DFT results

Crystal  System  Functional  Nearest-neighbour C_ads–Ir_surf distance [Å]  max. Ir-C bond length (adsorbate) [Å]  Longest carbon-carbon bond length in the adsorbate [Å]
Ir(CH2CHCH2)3 on the (111) surface of iridium precovered with 5.6 CO species per nm²  cell cross-section 1.61 nm^2  rev-vdW-DF2  2.17  2.24  1.47